At the HSE06 ΔSCF on r2SCAN+rVV10 geometries level, a C atom (in a molecule with no bond to the surface; bonded to 3 H and C; one of 4 alike) of intact adsorbed SiH3(NiPr2) on amorphous SiO2 surface at a coverage of 4.1 OH per nm² (coverage 0.69 per nm²) (remark: its lab check passed, but had no case like this; one small patch, and a learned potential made the glass; the surface is metastable, as it has a lower form; at best metastable, as a reacted form is lower) shows a core-level C 1s binding energy (from the vacuum level of the adsorbate-free surface, calibrated to one measured line) of 290.41 eV.